- trigonal La6Co2Ni (P-31m), (10-10) face, 11.9 Å film: PBEsol mean NN distance 2.613 Å, film thickness t from the outermost nuclear positions 9.775 Å, shortest interatomic distance 2.487 Å